DFT results

At the GGA-PBEsol level, Al6AsN5 in P31m, no. 157 shows a ΔH_f of -1.2 eV atom⁻¹.

At the r²SCAN+D3(BJ)-ATM level, Tl3Au3Ba in Pmmn, no. 59 shows a ΔH_f of -0.4 eV atom⁻¹.

At the PET-MAD-S 1.6 (machine-learned potential) level, ordered Hf0.5Ti2.5VN2 in Pm, no. 6 shows a ΔH_f of -1.4 eV atom⁻¹.

At the GGA-PBEsol level, TaWMoSi6 in I4mm shows a ΔH_f of -0.5 eV atom⁻¹.

According to GGA-PBEsol, CdLi2SiTe2Se2 in C2, no. 5 has a ΔH_f of -0.6 eV atom⁻¹.

At the r²SCAN+D4 level, GaLiSi2O6 in C2/c, no. 15 shows a ΔH_f of -2.8 eV atom⁻¹.

At the GGA-PBEsol level, NiNbGe in Pnma, no. 62 shows a ΔH_f of -0.6 eV atom⁻¹.

According to SCAN+rVV10, Sc4N2Se3 in C2/m, no. 12 (remark: doubtful: it includes the strain energy of another functional's geometry) has a ΔH_f of -2.0 eV atom⁻¹.

According to r2SCAN meta-GGA, AgCuBa2F12 in C2/m, no. 12 has a ΔH_f of -2.3 eV atom⁻¹.

At the SevenNet-0 (machine-learned potential) level, ZnMgSrF6 in P312, no. 149 shows a ΔH_f of -3.2 eV atom⁻¹.

According to r2SCAN meta-GGA, AlAg2 in C2/c, no. 15 has a ΔH_f of 0.0 eV atom⁻¹.

According to BEEF-vdW, Zn3Cd3Te2S2Se2 in Cm, no. 8 has a ΔH_f of -0.6 eV atom⁻¹.

At the GGA-PBEsol level, ordered Rb2Se0.5Te0.5 in R-3m, no. 166 shows a ΔH_f of -1.0 eV atom⁻¹.

According to SevenNet-l3i5 (machine-learned potential), AuFeSb4 in P2/m, no. 10 has a ΔH_f of -0.1 eV atom⁻¹.

At the HSE06 hybrid DFT level, AlNi2TaGe2 in I4mm, no. 107 shows a ΔH_f of -0.2 eV atom⁻¹.

At the r²SCAN+D3(BJ) level, Zn4SbP3I4 in Cm (remark: doubtful: it includes the strain energy of another functional's geometry) shows a ΔH_f of -0.5 eV atom⁻¹.

According to r2SCAN meta-GGA, Cs2Na3Br5 in C2/m has a ΔH_f of -2.0 eV atom⁻¹.

According to DFT-LDA, Ti10BC5Si4 in P2/m (remark: doubtful: it includes the strain energy of another functional's geometry) has a ΔH_f of -0.8 eV atom⁻¹.

According to r2SCAN meta-GGA, Ni8CuAu in C2/m has a ΔH_f of 0.1 eV atom⁻¹.

According to MACE-MPA-0 (machine-learned potential), AlTiBr5Cl in P1, no. 1 has a ΔH_f of -1.3 eV atom⁻¹.

According to r2SCAN meta-GGA, ordered Sr0.5Ca0.5CuP in P-3m1, no. 164 has a ΔH_f of -1.0 eV atom⁻¹.

At the HSE06 hybrid DFT level, Cu4Mg2Ca in I4/mmm, no. 139 (remark: doubtful: it includes the strain energy of another functional's geometry) shows a ΔH_f of -0.1 eV atom⁻¹.

At the PET-OMAD-S (machine-learned potential) level, Mo2Ti5C7 in R-3m, no. 166 shows a ΔH_f of -0.7 eV atom⁻¹.

According to RPA@r²SCAN, ordered Ta0.25Nb0.75P in Cm, no. 8 has a ΔH_f of -0.8 eV atom⁻¹.